Calculated properties

hybrid DFT (HSE06) run on 3C-SiC (space group F-43m), C-site P (P(C)), 6.25% P-doped finished: theoretical widest band gap in the vicinity of the Fermi level = 1.494 eV, theoretical E_LUMO − E_HOMO = 0.000 eV; vs experiment: undoped SiC (3C, F-43m): band gap 2.3 eV (indirect)